crystal & space group & case & functional & volume [Å³ per atom] \\
\hline
ScNiAg3Bi3 & Pmm2 & no spin & r²SCAN+rVV10 & 22.5 \\
Mo2ScN3 & No. 1 & non-spin-polarized & r²SCAN & 11.1 \\
ScSnSbS5 & P21/m & - & HSE06+D3 & 22.4 \\
FeAg2SbC2O4F12 & No. 8 & - & r²SCAN+rVV10 & 15.8 \\